First-principles data

CH2CHNH2(ads) on NiSi2(111) with Si termination
functional: rev-vdW-DF2
remark: this method missed its lab check on binding energies
harmonic free energy of adsorption at 10 Pa (200 °C): 0.37 eV
harmonic free energy of adsorption at 10 Pa (300 °C): 0.66 eV
harmonic free energy of adsorption at 10 Pa (400 °C): 0.96 eV

non-crystalline Al2O3 with 7.2 surface OH groups per square nanometer, reaction CF3COOH → O2CCF3* + H*, surface cell area 1.11 nm²
functional: r2SCAN+rVV10
remark: not checked against measurements; one patch of a glass that a learned potential made; other bonds change too; the product is barely a minimum; the slab has a lower form
reaction energy (from the separated reactants to the adsorbed products): -1.34 eV